DFT results

Sr4Mn4O11 in Cmmm, orthorhombic by r2SCAN+U → net moment 0.7 μB per atom